C_{i}⁰ in tetragonal LaRhAl4Si2 (space group P4/mmm, No. 123) (32-atom cell, from the pure elements) was studied in PET-OMat-S (machine-learned potential), where its formation energy E_f equals 2.0 eV.
Vac_{Zr}⁰ (6-fold site) in 312 MAX phase Zr3C2Sn (36-atom cell) was studied in DFT-HSE06, where its electronic density of states near the Fermi level (within about 0.4 eV) equals 0.251 states/eV per atom.